First-principles data

| crystal | space group | functional | mean electron mass [m_e] |
|---|---|---|---|
| C24H28B2N4Ni | No. 2 | r²SCAN+rVV10 | 4.10 |
| Mo3SCl7 | P3m1 | r²SCAN+U+rVV10 | 1.80 |